Calculated properties

Formula  Symmetry  System  Theory  Remark  Result
monoclinic Hf₂PtGe₂  #12  (010) facet, 6.1 Å film  r²SCAN  -  near-Fermi-level density of states (DOS, window half-width ≈ 0.2 eV) 0.675 states/eV per atom
orthorhombic NbVO₄  #63  -  r²SCAN  -  ρ_calc 4.453 g/cm3; average nearest-neighbor distance 1.866 Å; lattice constant a 5.739 Å; unit-cell parameter b 8.693 Å; c lattice constant 6.215 Å; mean bond length at the V site for 4-fold coordination 1.999 Å
orthorhombic Li₃BrI₂  #44  (010) facet, 13.1 Å film  HSE12s  -  calculated minimum direct energy gap 5.383 eV
orthorhombic Sn₂CdTeS₂  #63  -  optB86b-vdW  -  near-Fermi-level density of states (DOS, window half-width ≈ 0.4 eV) 0.116 states/eV per atom
monoclinic Ta₅S₈  #12  -  GGA-PBEsol  -  cell volume per atom 18 A^3/atom
orthorhombic SiCl₂  #62  neutral Liᵢ center, 24-atom cell  GGA-PBEsol  -  calculated maximum bandgap in the neighbourhood of the Fermi energy 1.802 eV; calculated energy gap between occupied and unoccupied states 0.000 eV
cubic MgHfPtPd  #216  (110) facet, 9.1 Å film  HSE  doubtful: it includes the strain energy of another functional's geometry  surface energy 1.5 J/m²
tetragonal Fe₂IrAl₃  #123  -  HSE03  -  magnetic moment 0.7 μ_B/atom
tetragonal BaNiSnGe₂  #107  -  SevenNet-0 (machine-learned potential)  -  Hill-averaged shear modulus G_H 17.30 GPa; Young's modulus (Voigt–Reuss–Hill average) 47.38 GPa; elastic modulus C11 82.38 GPa; elastic modulus C12 54.62 GPa; elastic modulus C13 48.52 GPa; elastic modulus C33 76.96 GPa
rhombohedral FeCo₃  #166  -  PBEsol+DMFT  -  long-time d-shell moment in the paramagnet (maximum over sites) 1.282 μB; largest instantaneous d-electron local moment 2.172 μB; mass enhancement factor 2.182
Rb2MnF5  P4/mmm  neutral Mn vacancy, 32-atom cell  HSE  -  calculated maximum bandgap in the neighbourhood of the Fermi energy 2.165 eV; calculated energy gap between occupied and unoccupied states 0.209 eV; total magnetic moment per cell 1 μB; highest spin magnetic moment among all atomic sites 3.424 μB
monoclinic In₃GaAl₂Sb₆  #3  Ge_In center (site 1 of 2), 1 in 6  r²SCAN  doubtful  substitution energy E_sub 1.2 eV